DFT results

* zinc blende BAs, Sc at the B position (Sc_{B}): DFT (r2SCAN) scandium Bader net charge at a total defect charge of +2 1.54 e, scandium Bader net charge at a total defect charge of +1 1.51 e, scandium Bader net charge at a total defect charge of 0 1.47 e